Computed values

polar orthorhombic (Pca21) HfO2 with Sn on 12.5% of the cation sites, stress-free, one quasi-random Hf28Sn4O64 cell, single domain, axis 1 the long one and 3 along the polarization as counted from fluorite by DFT (PBEsol) (remark: not checked against measurements) => d33 -3.0 pm/V, d31 -6.5 pm/V, d32 -1.1 pm/V, d15 -4.6 pm/V, d24 5.3 pm/V, effective piezoelectric coefficient d33,f of a clamped film along c -4.88 pm/V
CCHCH(O)CHC adsorbed on Ir(111) by rev-vdW-DF2 => minimum bond length from adsorbed-species carbon to surface iridium 2.01 angstrom, minimum bond length from adsorbed-species oxygen to surface iridium 2.04 angstrom, d_max(C-C) within the adsorbate 1.53 angstrom, max. C-H bond length (adsorbate) 1.11 angstrom, d_C–O of the adsorbed species 1.44 angstrom
a free-standing (001) film of 6 cation layers cut from tetragonal (P42/nmc) Hf0.5Zr0.5O2, indexed on a 3.6 × 3.6 × 5.2 Å cell, Hf and Zr in alternate planes, in-plane lattice relaxed, with areas as cut, bare by HSE06 on r²SCAN+rVV10 geometries (remark: not checked against measurements; the film left that phase as it relaxed, and what it became depends on the search; the k-mesh can miss a band edge) => ionisation potential averaged over the two faces 9.16 eV, EA (average of both surfaces) 3.51 eV, computed bandgap energy (counting any surface states) 5.6 eV
the third transition state in the aqueous cleavage of the Si-N bond of Si(CH3)2(NH2)-NHSiH3 (a cluster model of SiCN) by acid hydrolysis with H3O⁺, 3 further explicit waters, etchant at 1 mol/L, associative path; at this point: Si-N breaks by ωB97M-V/SMD//B3LYP-D4 => Si-N Wiberg bond order (bond to the leaving group) 0.06, charge of the central Si in Knizia's intrinsic atomic orbital scheme 1.66 e, intrinsic atomic orbital (IAO) charge of the departing nitrogen -1.02 e
Ni(cyclo[CCHCHCHCH])(CH2CHCH2)* → Ni(CH2CHCH2)* + cyclo[CCHCHCHCH]* on the Al/Ni-terminated NiAl(110) surface by rev-vdW-DF2 => nickel-carbon distance in the activated complex (bond being broken) 2.43 angstrom, magnitude of the TS imaginary frequency with the slab atoms held fixed 107 cm-1, net adsorbate charge at the transition state from Bader analysis -1.13 e, ZPE difference between transition state and initial state -0.05 eV
indium gallium zinc oxide (space group P2/m, monoclinic), Li–Sn defect pair (LiZn–SnGa), Ga and Zn ordered in rows, charge 0, atom: O with 1 Ga at 1.89 Å, 1 Zn at 2.01 Å, 1 Li at 2.08 Å and 1 Sn at 2.08 Å, 2.1 Å from the defect by r²SCAN ΔSCF (remark: such values missed their lab check) => O 1s XPS chemical shift vs. the equivalent site in the defect-free crystal 0.24 eV, O 1s core-level shift with respect to the site-averaged pristine bulk value 0.31 eV, initial-state component of the oxygen 1s XPS chemical shift, referenced to the same crystallographic site in the defect-free host 0.20 eV, final-state relaxation contribution to the O 1s BE shift from the perfect-lattice value at the same site 0.04 eV
gas-phase oxidative addition NbCp(CO)3 + NH3 → NbH(NH2)Cp(CO)3 by ωB97M-V//ωB97X-D3(BJ) (remark: this method missed its lab check on activation energies) => enthalpic barrier at 298 K from infinitely separated reactants along the singlet reaction path 30.5 kJ/mol
α-cristobalite SiO2(101) with 4.9 single silanols per nm², Cl atom (in Cl4HOSi2; bonded to Si; one of 4 alike) of the adsorbed product of the step O-Si(SiCl3)Cl2* + H2O → O-Si(SiCl3)Cl(OH)* + HCl (earlier: Si2Cl6 binds at O-H and loses Cl as HCl; SiCl3 = trichlorosilyl), coverage 0.61 per nm² by r²SCAN on r²SCAN+rVV10 geometries (remark: the product may have lower forms) => net Bader charge of the chlorine atom in the ground state -0.73 e, q_Bader(Cl) with the core hole (hole charge included) 0.04 e, Bader electrons gained by the adsorbate upon core-hole creation (overestimates the charge transfer) 0.08, peak-to-peak variation of the initial-state chlorine 2p3/2 shift among like atoms 0.36 eV